Calculated properties

## HCO on I-precovered Mo(110) (5.3 I/nm²), slab area 1.12 × 10⁻¹⁴ cm² per cell
rev-vdW-DF2 results
shortest C-Mo distance (adsorbate C, surface Mo): 2.10 Å
shortest O-Mo distance (adsorbate O, surface Mo): 2.06 Å
carbon–hydrogen bond length in the adsorbate: 1.10 Å
carbon–oxygen bond length in the adsorbate: 1.42 Å